* Ag2TcBr6, Zn substituting for Ag in a sheet, 1 in 8: DFT-PBEsol E$_{vac}$ − E$_{F}$ 5.6 eV
* hexagonal perovskite Ba$_{5}$Nb$_{4}$O$_{15}$: r2SCAN+rVV10 heat of formation -3.3 eV atom⁻¹
* FeCo2Ga (P4/mmm): DFT-PBEsol unit-cell edge length a 3.941 Å, c-axis length 2.893 Å
* Ca2BiAs (P4/mmm), Pb substituting for Bi, 1 in 8: DFT-PBEsol energy of substitution 0.4 eV
* K$_{4}$BaU$_{3}$O$_{12}$ (Im-3m), niobium atom occupying a uranium lattice site, 1 in 6: DFT-HSE06 calculated largest spacing between adjacent energy levels near the Fermi level 2.890 eV, calculated gap between the highest occupied and lowest unoccupied levels 0.000 eV, total spin magnetic moment of the cell 1 μB, max. atomic spin moment m$_{s}$ 0.222 μB
* Zr3IrNi2Zn3 (P-62m), (10-10) surface, 6.1 Å film: DFT-HSE06 (remark: doubtful: it includes the strain energy of another functional's geometry) E$_{surf}$ 2.1 J/m²
* CTGS (Ca$_{3}$Ga$_{3}$Si$_{2}$TaO$_{14}$), nitrogen atom occupying an oxygen lattice site (next to 1 Ga and 1 Si), 1 in 28: DFT-r2SCAN energy of substitution 5.2 eV
* Cd$_{2}$Zn$_{3}$S$_{5}$ (C2): HISS calculated bandgap 3.2 eV
* BeHg$_{3}$S$_{4}$ (Cm), neutral vacancy on the sulfur sublattice (site 4 of 4), 32-atom cell: DFT (LDA) calculated largest spacing between adjacent energy levels near the Fermi level 1.124 eV, calculated gap between the highest occupied and lowest unoccupied levels 1.124 eV
* HfPdCuIn (F-43m), (110) slab, 9.1 Å film: DFT-PBEsol E$_{surf}$ 1.7 J/m²
* Ti$_{3}$Ru (Immm), (010) slab, 4.4 Å film: rMS-RPBEl E$_{vac}$ − E$_{F}$ 4.1 eV
* Nb$_{2}$Rh (I4/mcm), (101) slab, 4.0 Å film: HISS E$_{vac}$ − E$_{F}$ 4.1 eV